Simulation summary

r2SCAN+rVV10 gives the reaction C5H14NSi* + H2O → SiMe3(NMe2) + OH* at a full inhibitor layer of (dimethylamino)trimethylsilane (bound by SiMe3(NMe2) → SiC5H14N* + ½ H2; 1.9 per nm²) on bare Ru(0001) (1.57 nm² cell) (remark: this method missed its lab check on layers' densities and losses) an energy barrier with respect to the adsorbed state of 0.99 eV, an energy of the transition state with respect to the separated reactants of 0.43 eV, a final-state energy with products adsorbed, relative to reactants at infinite separation of -0.31 eV, an overall energy change of reaction from isolated reactants to isolated products of 0.86 eV, an overall reaction energy, separated reactants to separated products (annealed surface) of 0.73 eV and a desorption energy of the gaseous by-product of 1.16 eV. rev-vdW-DF2 on r2SCAN+rVV10 geometries predicts that the reaction P=O + NH3 → P(NH2)-OH of one molecule with one P=O bond in phosphosilicate glass with one P to eight Si (modelled as Si32P4O74) (at one 1.46 Å bond picked as typical, with the attacked P bonded to O at 1.46, O at 1.55, O at 1.57 and O at 1.58 Å, and the double bond's O to 1 P) (remark: barely checked against measurements; the glass is a bond-switching model; other bonds change too; probably about 0.2 eV too low, to judge by coupled cluster on molecules; includes the molecule's move from another atom, where it may react more easily) has a barrier height from the molecule's lowest-energy configuration adjacent to the bond of 1.48 eV. ωB97M-V//r2SCAN+rVV10 predicts that the reaction RuCpEt(CO)2 → Ru(C5H5)Et(CO)* + CO (RuCpEt(CO)2 = dicarbonyl(cyclopentadienyl)(ethyl)ruthenium) on amorphous SiO2 with 4.1 OH per nm² (1.45 nm² cell) (remark: r2SCAN+rVV10 missed its lab check on barriers; one patch of a glass that a learned potential made; the slab has a lower form) has an energy barrier with respect to the adsorbed state of 2.14 eV and an energy of the transition state with respect to the separated reactants of 1.11 eV. r2SCAN+rVV10 gives the reaction Mo(PhEt)2 → Mo(PhEt)* + PhEt* (Mo(PhEt)2 = bis(ethylbenzene)molybdenum) at a full inhibitor layer of pyridine (bound by pyridine → C5H4N* + ½ H2; 4.6 per nm²), less one molecule per cell, on bare Mo(110) (1.54 nm² cell) (remark: not checked against measurements; from a constrained structure, not a true saddle) an energy barrier with respect to the adsorbed state of 5.14 eV. HSE06-D3(BJ)//r2SCAN+rVV10 with a CCSD(T) cluster correction predicts that the reaction SiH2Cl2(g) → SiH2Cl* + Cl* (dissociative adsorption) at the two atoms of one dimer (bare Si and bare Si) on otherwise H-covered Si(001)-2×1, with one Ge atom in the nearest like top site that isn't bonded to the site (2.36 nm² cell) (remark: r2SCAN+rVV10 missed its lab check on barriers) has an activation energy with respect to the adsorbed reactant of 0.12 eV, an ETS − E(separated reactants) of -0.28 eV, a barrier for the reverse reaction of 2.07 eV and an overall reaction barrier, maximum energy rise from any state to a subsequent state of 0.12 eV. HSE06-D3(BJ)//r2SCAN+rVV10 gives the reaction Cl* + H* → HCl(g) (recombinative desorption) at neighbouring atoms of two dimers in one row (Ge-Cl and Ge-H) on otherwise clean Ge(001)-2x1, the first atom's dimer partner being one As atom (2.56 nm² surface cell) (remark: r2SCAN+rVV10 missed its lab check on barriers; no saddle was found) a ΔE‡ of 2.01 eV. rev-vdW-DF2//r2SCAN+rVV10 gives the reaction Cl* + H* → HCl(g) (recombinative desorption) at two neighbouring top atoms (C-Cl and C-H) on otherwise hydrogen-covered 4H-SiC(000-1) (0.98 nm² surface cell) (remark: r2SCAN+rVV10 missed its lab check on barriers; its electronic state is in doubt; the saddle may be that of another motion) a ΔE‡ of 3.47 eV and a reverse activation energy from an intermediate of 0.01 eV. ωB97M-V//r2SCAN+rVV10 gives the reaction Si-H* + HfCp(OMe)3 → Si-Hf(C5H5)(OMe)2* + MeOH (HfCp(OMe)3 = (cyclopentadienyl)trimethoxohafnium) on Si(100)-(2×1), with one H on each dimer atom (1.18 nm² cell) (remark: r2SCAN+rVV10 missed its lab check on barriers) an energy barrier with respect to the adsorbed state of 1.27 eV and an energy of the transition state with respect to the separated reactants of 0.60 eV. r2SCAN on r2SCAN+rVV10 geometries gives the reaction Se-Se + HF → Se-F + H-Se of one molecule with one Se-Se bond in GeSe2 (amorphous) (reaction at the bond whose TS lies lowest of those examined) (remark: barely checked against measurements; a learned potential made the glass; probably about 0.2 eV too low, to judge by coupled cluster on molecules) a barrier height from the molecule's lowest-energy configuration adjacent to the bond of 1.42 eV. rev-vdW-DF2//r2SCAN+rVV10 predicts that the reaction O-H* + GaMe3 → O-GaMe2* + CH4 (first ligand exchange) on hydroxylated α-Al2O3(0001), with 15.3 bridging OH per nm² (1.37 nm² cell) (remark: r2SCAN+rVV10 missed its lab check on barriers) has an activation energy with respect to the adsorbed reactant of 1.08 eV, an ETS − E(separated reactants) of 0.09 eV, an Ea,rev (from adsorbed products) of 1.25 eV and an overall reaction barrier, maximum energy rise from any state to a subsequent state, including product desorption of 1.08 eV. rev-vdW-DF2//r2SCAN+rVV10 gives the reaction PH3(g) + H* → PH2* + H2(g) (exchange with a surface group; the molecule's H atom bonds to the surface group's H atom, and the rest of the molecule stays on the surface) at a surface P atom on H-terminated GaP(001)-(2×2) (one H per dimer, 1.18 nm² cell) (remark: not checked against measurements) an activation energy with respect to the adsorbed reactant of 1.80 eV, an ETS − E(separated reactants) of 1.52 eV, an Ea,rev (from adsorbed products) of 1.30 eV and an overall reaction barrier, maximum energy rise from any state to a subsequent state, including product desorption of 1.80 eV. rev-vdW-DF2//r2SCAN+rVV10 predicts that the reaction Cl* + H* → HCl(g) (recombinative desorption) at the two atoms of one dimer (Si-Cl and Si-H) on otherwise H-covered Si(001)-2×1, with one Ga atom in the nearest like top site that isn't bonded to the site (no H on Ga, 2.36 nm² cell) (remark: r2SCAN+rVV10 missed its lab check on barriers; the saddle may be that of another motion) has a ΔE‡ of 2.55 eV, an Ea,rev (from adsorbed products) of 0.02 eV and an overall reaction barrier, maximum energy rise from any state to a subsequent state, including product desorption of 2.77 eV.